## Fe3CoGe4 (R3)
DFT-r2SCAN results
computed E_gap: 0.00 eV

## γ-CuBr
DFT-r2SCAN results
formation energy from the elements: -0.34 eV atom⁻¹
experimental value: formation enthalpy = -104.6 kJ/mol (298 K)

## cubic Li3U3P4 (I-43d)
DFT-PBE results
formation energy from the elements: -0.39 eV atom⁻¹

## monoclinic CdC2O4 (P2_1/c)
DFT-HSE06 results
net spin moment: 0.00 μB/atom

## rhombohedral BaCo2V2O8 (R-3)
r2SCAN+U results
maximum on-site magnetic moment: 2.59 Bohr magnetons
μ0M: 0.00 T
FM stabilisation energy against the most favourable competing order: -7 meV per magnetic atom

## tetragonal CdBe3Te4 (I-42m)
DFT-HSE06 results
computed E_gap: 2.73 eV

## Ni9H (I4/mmm), transition: Curie
PBE force theorem, Monte Carlo results
magnetic ordering temperature TC (force theorem): 312 K

## orthorhombic Li3PdF5 (Cmcm)
DFT-r2SCAN results
computed E_gap: 1.42 eV

## orthorhombic CsKVF7 (Cmme)
r2SCAN+U results
first-step weight loss due to F2 release: 5.3 %

## CaRh2 (Fd-3m)
DFT-PBE results
net spin moment: 0.00 μB/atom

## triclinic Ni3UO6 (P-1)
r2SCAN+rVV10 results
ρ: 7.55 g/cm3
cohesive energy per atom: 5.78 eV atom⁻¹

## tetragonal NaLi2NbO4 (I-42m)
DFT-r2SCAN results
computed smallest direct gap: 5.46 eV

## tetragonal NaBaInAs2 (I-4m2)
DFT-HSE06 results
computed smallest direct gap: 0.29 eV

## Co2MnS4 (Fd-3m)
DFT-PBE results
ρ: 4.54 g/cm3
formation energy ΔEcp relative to the most competing phases: 26 meV atom⁻¹
cohesive energy per atom: 4.23 eV atom⁻¹

## tetragonal Ba2ZrO4 (I4/mmm)
r2SCAN+rVV10 results
formation energy from the elements: -3.42 eV atom⁻¹

## Heusler Ba2HgSn
DFT-r2SCAN results
volume: 37.6 Å3/atom

## tetragonal Ba3Hf2O7 (I4/mmm)
DFT-HSE06 results
computed E_gap: 5.18 eV

## monoclinic La2ICl2 (C2/m), gap: HSE06, wavelength: 589, thickness: 500
r2SCAN+rVV10 with independent particles and HSE06's gap, at long wavelengths results
index of refraction n(λ → ∞) at the independent-particle level: 3.04
independent-particle birefringence Δn in the long-wavelength limit: 0.390

## tetragonal EuIr2GeAs (P4/nmm)
DFT-r2SCAN results
net spin moment: 0.00 μB/atom

## monoclinic GdBi3O6 (P2/c), U: 5, valence: 3
r2SCAN+U, with Gd³⁺ and U = 5 eV results
top of the occupied 4f states (r2SCAN+U): -5.1 eV
bottom of the unoccupied 4f states (r2SCAN+U): 6.9 eV

## LiFe3OsO8 (Cm)
DFT-r2SCAN results
maximum on-site magnetic moment: 3.81 Bohr magnetons
μ0M: 0.00 T
FM stabilisation energy against the most favourable competing order: -58 meV per magnetic atom

## SrCu (P63/mmc)
DFT-r2SCAN results
ρ: 4.02 g/cm3
cohesive energy per atom: 2.92 eV atom⁻¹
N(EF): 0.51 per eV per atom

## orthorhombic ZrTiNi2Si2 (Pmn2_1)
DFT-PBE results
ρ: 6.10 g/cm3
formation energy ΔEcp relative to the most competing phases: 16 meV atom⁻¹
cohesive energy per atom: 5.89 eV atom⁻¹
N(EF): 0.15 per eV per atom

## Mn2NiSn6 (I4/m)
DFT-r2SCAN results
ρ: 8.05 g/cm3
formation energy ΔEcp relative to the most competing phases: 89 meV atom⁻¹
cohesive energy per atom: 3.40 eV atom⁻¹
N(EF): 0.49 per eV per atom

## LuAgOTe (P4/nmm)
DFT-HSE06 results
computed smallest direct gap: 2.04 eV

## rhombohedral Ni9O8F2 (R-3m)
r2SCAN+U results
remark: the magnetic order is undecided
net spin moment: 0.11 μB/atom

## L21 Co2TaGa, transition: Curie
PBE force theorem results
Curie-Weiss temperature ΘCW from force-theorem exchange parameters: 485 K
energy width of the spin-wave dispersion within the force-theorem approach: 609 meV
force-theorem spin wave stiffness coefficient: 365 meV Å²

## cubic Ba6Pb2AsH (Fm-3m)
DFT-HSE06 results
computed E_gap: 0.00 eV

## tetragonal K3CrO4 (I-42m)
DFT-PBE results
formation energy from the elements: -1.83 eV atom⁻¹

## tetragonal Ti4VW4 (I4/mmm)
DFT-r2SCAN results
volume: 15.9 Å3/atom

## hexagonal W4Re3B3 (P6_3mc), NSP calculation
DFT-r2SCAN results
K0: 356 GPa

## AgAl2Cl7 (C2)
r2SCAN+rVV10 results
ρ: 2.42 g/cm3
formation energy ΔEcp relative to the most competing phases: 55 meV atom⁻¹
cohesive energy per atom: 3.55 eV atom⁻¹